Calculated properties

Ti2PtNiSi4 [Pm], +1% biaxial strain in the (001) plane
functional: LDA
longest Ni bond length in the first coordination shell: 2.371 Å
strain component in the direction normal to (001): -0.976 %

orthorhombic Ni7Pd [Pmmm], (001) plane strained biaxially by +0.75%
functional: PBE
longest Ni bond length in the first coordination shell: 2.823 Å
strain component in the direction normal to (001): -0.626 %

B31 NiSi, (010) plane strained biaxially by -1.6%
functional: PBEsol
longest Ni bond length in the first coordination shell: 2.644 Å
strain component in the direction normal to (010): 2.064 %

NiPt [P2], -0.8% uniaxial strain along [001]
functional: PBE
longest Ni bond length in the first coordination shell: 2.778 Å
mean transverse normal strain: 0.249 %